First-principles data

RbGaGe4Se10 (I-4)
functional: HSE
calculated band gap: 2.73 eV

Re5CN2 (P-6m2)
functional: r²SCAN
volume: 11.1 Å³ per atom

CsVN2 (Fd-3m)
functional: r²SCAN
calculated band gap: 0.77 eV

TlBiO3 (Pcca), (010)-oriented surface
functional: r2SCAN+rVV10
surface energy: 0.56 J/m²

CsSc2Zr14Ga4Si10Sb2 (Cmmm)
functional: r2SCAN, harmonic
lowest optical phonon at Γ (negative if imaginary) by r2SCAN: 18 cm⁻¹
highest phonon at Γ without the LO shift by r2SCAN: 377 cm⁻¹
lowest phonon among the waves that double the cell (negative if imaginary) by r2SCAN: 8 cm⁻¹
most imaginary phonon (negative, or 0 if there is none) by r2SCAN: 0 cm⁻¹
top of the phonon spectrum by r2SCAN: 395 cm⁻¹
mean phonon frequency by r2SCAN: 211 cm⁻¹

Ti2WO6 (P-31m)
functional: r2SCAN+U
net magnetic moment: 0.22 μB per atom

RaSn2O5 (P-1), (001)-oriented surface
functional: HSE06, as a correction to r2SCAN
ionisation energy by HSE06 at the most stable face: 4.58 eV
electron affinity by HSE06: 0.58 eV

Pd2AlSi (P21), (10-2) surface
functional: r²SCAN
work function: 4.74 eV

V2Si2O8(OH)2·H2O (P-1)
functional: r2SCAN+U+rVV10
shear modulus: 22 GPa
Young's modulus: 53 GPa

Si7C3O2N4 (Cmc21), chlorine at an interstitial site
functional: r2SCAN, against HSE06's band edges
defect's donor level, below the conduction-band bottom: 3.26 eV
defect's acceptor level, above the valence-band top: 1.90 eV
defect's deepest level, from the nearer band edge: 1.90 eV

Sc2AsS (P63/mmc)
functional: GGA-PBEsol
formation energy: -1.70 eV per atom

Na2Ga2ThSi3O12 (I41/acd)
functional: r²SCAN
net magnetic moment: 0.00 μB per atom

HoOF (Pnma)
functional: r²SCAN
shear modulus: 51 GPa
Young's modulus: 137 GPa

W9TeO30 (Pmma)
functional: HSE
calculated band gap: 1.19 eV

gadolinium(II) oxide (R-3m)
functional: r2SCAN+rVV10
bulk modulus: 110 GPa

Al2VO4 (Pmma)
functional: r2SCAN+U
calculated least direct gap: 1.45 eV